DFT results

crystal & method & remark & adsorption energy referenced to the isolated gas-phase atom (negative if bound) [eV] \\
\hline
hafnium adatom on platinum (100) & RPBE & the same calculation in r2SCAN+rVV10 missed its lab check on metal adatoms & -8.557 \\